Calculated properties

Q: What does DFT-r2SCAN give for MoPt3 (R-3m)?
A: The Debye temperature (elastic) is 286.0 K.

Q: What does DFT-r2SCAN give for IrRh5Al8 (P2/m)?
A: The density of states within about 0.4 eV of the Fermi energy is 0.404 states/eV per atom.